Simulation summary

Crystal, System, Functional, Remark, Fermi contact term of the ¹¹⁹Sn hyperfine interaction [MHz], ¹¹⁹Sn dipolar hyperfine coupling T (A∥ = a_iso + 2T) [MHz]
rutile tin dioxide, "point defect Co_Sn, charge +1, spin 1, about C2v symmetry, nucleus: Sn with 6 O at 2.04 to 2.13 Å, 3.58 Å from the atom with the most spin, mean of 2 alike", DD-PBE0 on HSE06 geometries, the ground state is unsure; the isotropic part lacks core polarization, -7.32, 0.67